DFT results

At the r²SCAN+D4 level, C22H24S2 (space group P-1) (at 1 GPa) (remark: doubtful) shows a mean electron mass of 3.10 m_e.
At the DFT-LDA level, HfO3 (space group Cmcm) shows a mean electron mass of 0.98 m_e.